Calculated properties

We ran rev-vdW-DF2 on Al(CH3O)(CH3) on Al-terminated D0₂₃-ZrAl3(110) (remark: this method missed its lab check) and found that its formation energy relative to Al(s), CH4(g), H2O(g) and H2(g) is -0.66 eV.

When a vacant O site near the interface of SiO2 on the (110) surface of Si0.75Ge0.25 strained to Si (2.4 Å into the amorphous SiO2 from interface 1, at a site bonded to 2 Si) is calculated with HSE (remark: one site in one model; one charge is only metastable; this method missed its lab check), the Et − Ev (+1/0), Si0.75Ge0.25 is -2.60 eV, the EC − Et (+1/0, Si0.75Ge0.25) is 3.49 eV, the defect level (+1/0) above EV of a-SiO2 is 1.22 eV and the (+1/0) charge transition level below the CBM of amorphous SiO2 is 6.25 eV.

When interstitial carbon next to a gold vacancy (C_i–V_Au) in Au (Fm-3m, cubic) is calculated with r²SCAN (remark: not checked against measurements), the defect formation energy relative to the lowest-energy C site is 0.28 eV.

When Bi migration by the vacancy mechanism in RhAl (Pm-3m) (on Rh's site, paired with a vacancy of Rh) is calculated with PBEsol on r2SCAN geometries (remark: the same calculation in r2SCAN missed its lab check; may not be converged with the cell's size; an upper bound), the activation energy for diffusion with a frozen-in vacancy concentration is 2.98 eV.

When the aqueous cleavage of the Ti-N bond of TiF3-NH2 (a cluster model of the oxidised surface of a nitride of Ti) by HO2⁻ (keeping its O-O bond) (3 further explicit waters, etchant at 1 mol/L, an alternative to the lowest path found, a path on which the metal first binds the new group) is calculated with LC-ωPBE-D3(BJ)/SMD//B3LYP-D4 (remark: this method missed its lab check; the metal has fewer neighbors than in many solids, so may react far more easily than its film; the metal may hold too few waters; ωB97M-V's barriers on metals are below measured ones), the maximum Gibbs energy rise from the reactants or any minimum to a later transition state at 25 °C is 44.6 kJ mol⁻¹.

When beryllium replacing titanium (BeTi) in C2SiTi3 (P63/mmc, hexagonal) (the lowest of the inequivalent sites) is calculated with RPBE on r2SCAN geometries (remark: not checked against measurements), the heat of solution of beryllium (references: bulk Be and bulk Ti) is 2.78 eV.

We ran HSE on aluminum replacing zirconium next to tungsten replacing hafnium (AlZr–WHf) in ordered Hf0.5Zr0.5O2 (Pc, monoclinic) (polar orthorhombic phase, Hf and Zr in alternate (001) planes, charge +2, spin 1/2, about C1 symmetry, nucleus: Zr with 7 O at 2.06 to 2.30 Å, 3.64 Å from the atom with the most spin) (remark: the isotropic part is numerically unsure by about 3 MHz; the isotropic part lacks core polarization) and found that its isotropic ⁹¹Zr HFCC is 3.91 MHz.

When the reaction Ti(N(CH3)2)4* → Ti(N(CH3)2)3* + N(CH3)2* on Si-terminated C54-TiSi2(111) precovered with 8.8 Si per nm² (1.82 nm² cell) is calculated with RPBE//rev-vdW-DF2 (remark: the barrier may be far too high, as the path may not begin at the reactant's lowest pose; the search may have missed a lower arrangement of the layer), the transition-state energy referenced to the vapour-phase reactant is 1.16 eV.